According to r²SCAN, In3O2Y6 in No. 139 has a formation energy per atom of -1.49 eV atom⁻¹.

At the r²SCAN level, Cu4HfMn in No. 216 shows a formation energy per atom of -0.13 eV atom⁻¹.